Simulation summary

Within PBEsol, TiNbF6 (space group Fm-3m, no. 225) (remark: doubtful: a missing or small moment may come from starting with too little spin, or none) is found to have an E_form of -3.0 eV/atom.
Within rev-vdW-DF2, tritin tetroxide (space group P2_1/c, no. 14) (+0.75% [001] uniaxial strain) is found to have a volume of 17 Å3/atom.